First-principles data

Calculations on an H atom (neighbours Zn at 1.65 Å (which has 3 O), In at 1.84 Å (4 O); nearest O at 2.59 and 2.67 Å) at interstitial H (charge -1; as H on metal; nearest metals Zn at 1.7 Å, In at 1.8 Å, Zn at 2.6 Å, Zn at 3.1 Å and Ga at 3.2 Å) in amorphous In-Ga-Zn-O (In:Ga:Zn = 5:1:3) with HSE06 on r²SCAN geometries (remark: such values missed their lab check, which had only other elements; a learned potential made the glass; usually not the lowest form at this charge) yield a ²H quadrupole coupling C_Q (eQV_zz/h) of 0.067 MHz and an asymmetry η_Q of the quadrupole coupling tensor of 0.48. With RPBE on r²SCAN+rVV10 geometries, we obtain for one Ni atom on free-standing pristine graphene, at 2% biaxial tension (remark: not checked against measurements) a ΔE‡ for passage through the sheet, relative to the landing site of 7.31 eV. Calculations on the reaction Al(iPr-amd)I* → AlI* + iPr-amd* on Al/Co-terminated CoAl(110) (iPr-amd: N,N'-diisopropylacetamidinate) with harmonic transition-state theory on optB88-vdW//rev-vdW-DF2 (remark: the same calculation in rev-vdW-DF2 missed its lab check on barriers; a bond is so stretched that an adsorbate may be little more than its pieces; the program warned about an electronic state; the barrier may be far too high, as the path may not begin at the reactant's lowest pose) yield a log10 of the rate constant of the forward reaction in s⁻¹ at 200 °C of -5.2, a log10 of the rate constant of the forward reaction in s⁻¹ at 300 °C of -2.5 and a log10 of the rate constant of the forward reaction in s⁻¹ at 400 °C of -0.5. Calculations on an O atom (bonded to 2 In and 1 Ga; 3.17 Å from the defect) at an O vacancy holding one H (charge -1; as H on metal; the missing O was bonded to 2 In and 1 Zn; nearest metals In at 1.8 Å, In at 1.8 Å, Zn at 2.0 Å, Ga at 3.0 Å and Ga at 3.4 Å) in amorphous InGaZnO4 cooled from the melt at 3 K/ps with r²SCAN (remark: not checked against measurements; a learned potential made the glass; metals trap two of the electrons, and in HSE06 such forms are almost never as stable as charge +1; without the cell's charged background, about 0.2 eV higher per unit of positive charge; with the core hole its sign may differ) yield an O 1s binding energy shift in the initial-state approximation, relative to the O mean in the pristine film of -0.30 eV and a change in the atom's initial-state O 1s binding energy on introducing the defect of -0.10 eV. With r²SCAN+rVV10, we obtain for barium-doped Hf0.5Zr0.5O2 in the polar Pca2_1 phase, Ba on 3.12% of cation sites with compensating V_O on 1.56% of O sites (film orientation (001), biaxial strain -2%, alloy model: one Zr16Hf15BaO63 SQS, domain state: single, tensor axes: 1 = long axis, 3 = P direction from the fluorite reference) (remark: not checked against measurements; functionals disagree widely) a piezoelectric constant e33 of -0.98 C/m². Calculations on loss of the CH3C(CH)CHC(CH2)CH3 ligand from Ru(CH3C(CH)CHC(CH2)CH3)* to the Ru(0001) surface, leaving Ru* with harmonic transition-state theory on RPBE//rev-vdW-DF2 yield a log10 of the rate constant of the forward reaction in s⁻¹ at 200 °C of 4.9, a log10 of the rate constant of the forward reaction in s⁻¹ at 300 °C of 6.1, a log10 of the rate constant of the forward reaction in s⁻¹ at 400 °C of 7.1 and a lg(k_rev/s⁻¹) at 300 °C, site-normalised, unit coverages of 4.8. Calculations on the gas-phase dissociative ionization e⁻ + PO(OMe)2 → P(OMe)2⁺ + O + 2 e⁻ with ωB97M-V//ωB97X-D3(BJ) (remark: not checked against measurements) yield an E_th (thermochemical, 0 K) of 11.68 eV. With PBEsol, we obtain for nickel vacancy diffusion in cubic nickel (Fm-3m) (path: a nearest-neighbour hop) (remark: the same calculation in RPBE missed its lab check) a minimum eigenvalue of ΔP_ij = P_ij(saddle) − ⟨P_ij(ground state)⟩, averaged over orientations, P being the elastic dipole tensor (positive for expansion) of -0.6 eV, a middle principal value of the elastic dipole difference between the transition state and the orientational average of the ground state, positive for expansion of -0.4 eV and a maximum eigenvalue of the elastic dipole difference P_saddle − ⟨P_gs⟩, with ⟨ ⟩ the average over orientations (positive = expansive) of 8.2 eV. Calculations on diffusion of the Si vacancy along the coincidence interface of Si-terminated CoSi2(111) with two sheets of graphene (3:7 coincidence cell, 10.9° rotation, graphene strained 0.1% and 0.1%) with RPBE+D4 (remark: the same calculation in r2SCAN missed its lab check; an idealized interface; its dispersion energy is unsure) yield a segregation energy relative to the same defect in bulk CoSi2 (negative = favourable) of -1.10 eV. With transition-state theory on optB88-vdW//r²SCAN+rVV10 (no better than guessing on published processes), we obtain for the initial uptake of HfI4 after the inhibitor acetic acid (100 Pa; a layer with a one-molecule gap in each cell wherever it stays) on bare W(110) versus amorphous Si3N4 with 4.3 NH2 and 4.3 NH per nm² (p_precursor = 10 Pa) (remark: r2SCAN+rVV10 missed its lab check on sticking probabilities; first steps on ideal surfaces, not a film's selectivity; one patch of a glass that a learned potential made; the limits are for a further step that takes 1 s or no time; the slab has a lower form; this approach missed its lab check on selectivity; uptake on Si3N4 is rough; uptake on W(110) is rough) a lower bound on log10(r_uptake on W(110) / r_uptake on Si3N4) at 150 °C of -30.3, a lower bound on log10(r_uptake on W(110) / r_uptake on Si3N4) at 250 °C of -27.9, a lower bound on log10(r_uptake on W(110) / r_uptake on Si3N4) at 350 °C of -22.4, an upper bound on log10 of the uptake-rate ratio, W(110) to Si3N4, at 150 °C of -18.9, an upper bound on log10 of the uptake-rate ratio, W(110) to Si3N4, at 250 °C of -12.7 and an upper bound on log10 of the uptake-rate ratio, W(110) to Si3N4, at 350 °C of -10.7. With HSE06, we obtain for a Mo(i) center in alpha-stannous oxide (P4/nmm) (remark: an unsure finite-size correction; a lower state may be missing; less sure for a partly filled d or f shell; this method missed its lab check) an ε(+1/0) − E_v of 0.29 eV and an E_c − ε(+1/0) of 0.05 eV. With r²SCAN+rVV10, we obtain for a 5-atom Mn cluster on bare AlN(10-10) (unreacted with the surface) (remark: this method missed its lab check) an energy of the heaped or upright form less the flat-lying form of 1.41 eV.